{"compound": "CuAl2", "space_group": "I4/mcm", "system": "Ti-F pair (Ti on Al's site and interstitial F), θ phase structure, 96-site supercell, 1.90 Å apart, sharing no host neighbours, F beside 1 Al", "method": "PBEsol on rescaled r2SCAN geometries", "remark": "not checked against measurements; the interaction reaches far, so further shells and periodic images may matter", "binding energy Eb (positive values indicate an attractive interaction) [eV]": -0.330}
{"compound": "amorphous SiC:H with a hydrogen content of 42 at.% (simulation cell Si40C44H60)", "system": "reaction Si-CH3 + H2O → Si-OH + CH4 of one molecule with one Si-CH3 bond, for one 1.85 Å bond chosen for a low-energy transition state, attacked Si bonded to 4 C, leaving C bonded to 3 H and 1 Si at 105°, 111° and 116° to that bond", "method": "r2SCAN+rVV10", "remark": "this method missed its lab check on reaction energies; the glass is a bond-switching model", "ΔE_rxn (vs. free molecule + empty glass, by-product removed to the gas phase, negative = favourable) [eV]": -1.37}
{"compound": "junction of face-centered cubic copper (111) with OsSi(110) in the CsCl structure", "system": "ordered bottom → top, 18:8 lateral supercell, strained ≤1.5%, close-packed directions in parallel", "method": "r²SCAN", "remark": "this method missed its lab check; an idealized interface", "adhesion work of OsSi atop Cu [J m-2]": 2.69}
{"compound": "gas-phase dissociative electron attachment e⁻ + SiCl2(NHtBu) → SiCl2 + NHtBu⁻", "method": "B2GP-PLYP-D3(BJ)//ωB97X-D3(BJ)", "remark": "not checked against measurements", "thermodynamic threshold energy at 0 K [eV]": 1.90}